We ran HSE on Mo on C's site in C (Fd-3m) (remark: a charge may not be stable) and found that its q_max (stable charge states) is 2 e.
When Mg_Ge in germanium (Ge) is calculated with HSE (remark: a further charge may be stable; this method missed its lab check), the q_max (stable charge states) is 0.00 e and the lowest charge state that is stable is -2 e.
When Ag_Y in cubic yttrium sesquioxide (Ia-3, #206) (at the 8a Wyckoff position with 6 O nearest neighbours, average distance 2.28 Å) is calculated with r²SCAN with HSE06 band edges, the q_max (stable charge states) is 2 e and the lowest charge state that is stable is -2 e.
When In_Ta in B-ditantalum pentoxide is calculated with HSE (remark: a further charge may be stable), the q_max (stable charge states) is 0.00 e and the lowest charge state that is stable is -2 e.
When Mo_Al in Y3Al5O12 garnet (at the 16a Wyckoff position with 6 O nearest neighbours, average distance 1.92 Å) is calculated with r²SCAN with HSE06 band edges (remark: a further charge may be stable), the q_max (stable charge states) is 3 e and the lowest charge state that is stable is 0.00 e.
When Ta_Al in monoclinic Al7N8Sc (Cm, #8) (atomically ordered alloy, substitution at the 2a Wyckoff site, 4 neighbouring N atoms, average site–N distance 1.91 Å) is calculated with r²SCAN with HSE06 band edges, the q_max (stable charge states) is 2 e.
When Zr_Y in monoclinic Al3N4Y (Cm, #8) (ordered phase of the alloy) is calculated with r²SCAN with HSE06 band edges (remark: a further charge may be stable; this method missed its lab check), the q_max (stable charge states) is 1 e and the lowest charge state that is stable is 0.00 e.
When Ar_i in monoclinic hafnium(IV) oxide is calculated with HSE (remark: the carriers may be the host's own; a lower state may be missing; this method missed its lab check), the q_max (stable charge states) is 2 e and the lowest charge state that is stable is -1 e.
When W_Zr in tetragonal zirconium(IV) oxide (ZrO2) (P4_2/nmc, #137) is calculated with HSE, the q_max (stable charge states) is 2 e and the lowest charge state that is stable is -4 e.
We ran r²SCAN with HSE06 band edges on As_Zr in zircon-type ZrSiO4 (remark: this method missed its lab check) and found that its q_max (stable charge states) is 1 e and its lowest charge state that is stable is -1 e.
When Ca_Si in 4H-carborundum (P6_3mc, #186) (at the 2a Wyckoff position with 4 C nearest neighbours, average distance 1.88 Å) is calculated with HSE (remark: a charge may not be stable; a further charge may be stable), the q_max (stable charge states) is 1 e.
When Sb_Si in sinoite (disilicon dinitride oxide) is calculated with HSE (remark: a further charge may be stable; this method missed its lab check), the q_max (stable charge states) is 1 e.
We ran HSE on Pd_Si in zinc-blende GeSi (remark: a further charge may be stable) and found that its q_max (stable charge states) is 0.00 e and its lowest charge state that is stable is -1 e.
When Li_i in rutile tin(IV) oxide (P4_2/mnm, #136) is calculated with DD-RSH-CAM (remark: a lower state may be missing; this method missed its lab check), the q_max (stable charge states) is 1 e and the lowest charge state that is stable is 0.00 e.
We ran DD-RSH-CAM on Zr_Al in monoclinic Al7GaN8 (Cm, #8) (ordered alloy, Wyckoff position 4b, coordinated by 4 N at an average distance of 1.89 Å) (remark: a lower state may be missing; a further charge may be stable; this method missed its lab check) and found that its q_max (stable charge states) is 1 e.
We ran DD-RSH-CAM on Mo_i in gallium monoarsenide (GaAs) (remark: a lower state may be missing; this method missed its lab check) and found that its q_max (stable charge states) is 2 e and its lowest charge state that is stable is 0.00 e.
When Ni_i in monoclinic Al7InN8 (Cm, #8) (ordered phase of the alloy) is calculated with r²SCAN with HSE06 band edges (remark: a lower state may be missing), the q_max (stable charge states) is 2 e and the lowest charge state that is stable is 0.00 e.
We ran r²SCAN with HSE06 band edges on Ce_Si in α-trisilicon tetranitride (substitutional on Wyckoff letter c (multiplicity 6), nitrogen coordination number 4, mean neighbour distance 1.74 Å) (remark: a further charge may be stable; not checked against measurements) and found that its q_max (stable charge states) is 1 e and its lowest charge state that is stable is -2 e.
We ran r²SCAN+rVV10 with HSE06 band edges on Sb_S in wurtzite cadmium monosulfide (P6_3mc, #186) (remark: a further charge may be stable; this method missed its lab check) and found that its q_max (stable charge states) is 3 e and its lowest charge state that is stable is -1 e.
We ran r²SCAN+rVV10 with HSE06 band edges on Ru_i in monoclinic diarsenic triselenide (remark: a lower state may be missing) and found that its q_max (stable charge states) is 2 e and its lowest charge state that is stable is -2 e.
We ran HSE on La_W in 2H-tungsten(IV) selenide (P6_3/mmc, #194) (remark: not checked against measurements) and found that its q_max (stable charge states) is 0.00 e.
We ran HSE on As_Ti in rhombohedral lead zirconate titanate 50/50 (Pb2ZrTiO6) (R3m, #160) (remark: this method missed its lab check) and found that its q_max (stable charge states) is 1 e and its lowest charge state that is stable is -1 e.
When Cr_Nb in rhombohedral lithium metaniobate (R3c, #161) is calculated with r²SCAN with HSE06 band edges (remark: a further charge may be stable; this method missed its lab check), the q_max (stable charge states) is 1 e and the lowest charge state that is stable is -2 e.
We ran r²SCAN with HSE06 band edges on Hf on Ba's site in tetragonal BaTiO3 (P4mm) (remark: the perfect host is probably unstable at 0 K; a further charge may be stable) and found that its q_max (stable charge states) is 2 e and its lowest charge state that is stable is 0.00 e.
When C_O in cubic strontium titanium trioxide (Pm-3m, #221) is calculated with HSE (remark: a further charge may be stable), the q_max (stable charge states) is 4 e and the lowest charge state that is stable is -2 e.
When As_F in cubic calcium difluoride (CaF2) (Fm-3m, #225) is calculated with r²SCAN with HSE06 band edges (remark: a further charge may be stable), the q_max (stable charge states) is 4 e and the lowest charge state that is stable is -2 e.
We ran r²SCAN+rVV10 with HSE06 band edges on C_Mo in 2H-molybdenum(IV) selenide and found that its q_max (stable charge states) is 1 e.
We ran DD-RSH-CAM on B_Te in rhombohedral germanium(II) telluride (remark: this method missed its lab check) and found that its q_max (stable charge states) is 0.00 e and its lowest charge state that is stable is -3 e.
When Cr_Hf in monoclinic hafnium zirconate (HfZrO4) (P2_1, #4) (ordered phase of the alloy) is calculated with r²SCAN with HSE06 band edges (remark: this method missed its lab check), the q_max (stable charge states) is 2 e and the lowest charge state that is stable is -2 e.
We ran DD-RSH-CAM on Pt on In's site in zinc-blende InP (F-43m) and found that its q_max (stable charge states) is 1 e.
We ran r²SCAN+rVV10 with HSE06 band edges on Mg_i in rhombohedral indium(II) selenide (remark: a lower state may be missing; a further charge may be stable) and found that its q_max (stable charge states) is 2 e and its lowest charge state that is stable is 0.00 e.
We ran DD-RSH-CAM on Co_Pb in macedonite (lead(II) titanate) (remark: a further charge may be stable; this method missed its lab check) and found that its q_max (stable charge states) is 1 e and its lowest charge state that is stable is -1 e.